First-principles data

We ran HSE06 on the (100) surface of LaScRhSi2 [I-4m2] (8.3 Å film) and found that its E$_{vac}$ − E$_F$ is 3.32 eV.

We ran PBEsol on orthorhombic SrCdH$_4$F$_8$ [F222] and found that its electron effective mass is 0.61 m_e.